Calculated properties

HSE06 run on germanium (Ge), substitutional cobalt atom (CoGe), at the measured lattice, charge 0, spin 1/2, about C3v symmetry, nucleus: Ge with 1 Co at 2.35 Å and 3 Ge at 2.45 Å, 2.35 Å from the atom with the most spin (remark: may be spin-contaminated; the isotropic part lacks core polarization) finished: ⁷³Ge hyperfine principal value A_1 (ordered by increasing magnitude) = -32.9 MHz, intermediate-magnitude principal value of the ⁷³Ge hyperfine tensor = -33.9 MHz, ⁷³Ge principal hyperfine coupling constant (largest in magnitude) = -33.9 MHz